First-principles data

At the PBE+U level, Ti2CrMnO6 (P1) shows an E$_{form}$ of -2.9 eV/atom.

According to MACE-MPA-0 (machine-learned potential), GeSi4C4Sn (P3m1) (remark: doubtful: it relaxed to a cell whose proportions differ from the given one's by over 8%) has a bulk modulus of 135 GPa.

At the PBEsol level, iron sesquioxide (R-3c, rhombohedral) (under biaxial strain of +1.5% in the (10-10) plane) shows a lattice parameter c of 13.41 Å, a mass density of 6.209 g/cm3, an average distance from each atom to its closest neighbor of 1.873 Å, a shortest O nearest-neighbour distance of 1.869 Å, a longest O bond length in the first coordination shell of 1.956 Å and a perpendicular strain ε$_⊥$ along the (10-10) normal of -2.048 %. When unstrained Fe2O3 (hematite, R-3c) is measured, the density is 5.26 g/cm³ (from specific gravity).

At the PBE level, Ti$_2$PbSrO$_6$ (P4/mmm, tetragonal) (at p = 12 GPa) shows a cell volume per atom of 12 Å3/atom.